First-principles data

compound  space group  system  method  remark  result
hexagonal-diamond Ge  P63/mmc  -0.75% uniaxial strain along [11-20]  DFT-PBEsol  -  minimum optical phonon frequency ω_min at the Γ point (imaginary modes negative) 41.55 cm⁻¹
BiSbS3  -  sheet  DFT-PBE  -  mean 2D Young's modulus 69.54 N/m
Cs2Cd2Cl3Br3  P-6m2, no. 187  -  DFT-PBE  -  calculated smallest direct gap 3.145 eV
SrCu2N2  P2/m, no. 10  -1.5% (010) biaxial strain  DFT-PBE  -  electronic DOS in a window of about ±0.2 eV centered on the Fermi energy 0.737 states/eV per atom; ΔE vs. the undeformed cell 3.525 meV/atom; direction-averaged in-plane stress σ_ip (positive for tension) -2.649 GPa
BaPbHf2O6  P4/mmm, no. 123  -  MACE-MPA-0 (machine-learned potential)  without LO-TO splitting  top zone-centre optical mode 737 cm⁻¹
WNbCN  Pm, no. 6  -  DFT-PBEsol  -  cell volume per atom 11 Å^3/atom
EuBi2O4Br  P4/mmm  +1.2% biaxial strain in the (001) plane  PET-OMat-S (machine-learned potential)  -  ΔE vs. the undeformed cell 3.138 meV/atom; direction-averaged in-plane stress σ_ip (positive for tension) 2.233 GPa
SnSi3O8  C2  -  SevenNet-0 (machine-learned potential)  -  minimum optical phonon frequency ω_min at the Γ point (imaginary modes negative) 67.18 cm⁻¹
PbTi2SiO8  P3m1, no. 156  -  DFT-PBEsol  -  average electron effective mass 0.77 m₀
MoV3O8  C2/m  -  TPSS  -  calculated band gap E_g 0.0 eV
NaLaSn2O6  I-42m, no. 121  -  DFT-r2SCAN  -  density 6.381 g/cm^3; nearest-neighbor distance averaged over all atoms 2.143 angstrom; unit-cell parameter a 5.612 angstrom; lattice parameter c 8.184 angstrom; average nearest-neighbor distance at the 6-coordinate Sn site 2.049 angstrom
Li2AuGa  F-43m, no. 216  -  DFT-PBE  -  minimum optical phonon frequency ω_min at the Γ point (imaginary modes negative) 122.4 cm⁻¹
HgZnAsBr  R3m  on the lattice of CdZnAsBr  DFT-PBEsol  -  nearest-neighbor distance averaged over all atoms 2.495 angstrom; average nearest-neighbor distance at the 3-coordinate Hg site 2.537 angstrom
Heusler TiAlRu2  Fm-3m, no. 225  -  DFT-PBE  -  density 8.158 g/cm^3; nearest-neighbor distance averaged over all atoms 2.636 angstrom; unit-cell parameter a 6.087 angstrom; average nearest-neighbor distance at the 8-coordinate Al site 2.636 angstrom
CuGa2SiN4  P-6m2, no. 187  +2.25% (0001) biaxial strain  DFT-PBEsol  -  unit-cell parameter a 3.261 angstrom; lattice parameter c 9.203 angstrom; density 5.625 g/cm^3; nearest-neighbor distance averaged over all atoms 1.918 angstrom; shortest N–neighbor distance in the first coordination shell 1.883 angstrom; distance from nitrogen to the furthest atom in its first coordination sphere 1.971 angstrom
AuNiSn2  P-6m2, no. 187  -1.2% (0001) biaxial strain  DFT-PBE  -  electronic DOS in a window of about ±0.2 eV centered on the Fermi energy 0.403 states/eV per atom; ΔE vs. the undeformed cell 2.471 meV/atom; direction-averaged in-plane stress σ_ip (positive for tension) -1.716 GPa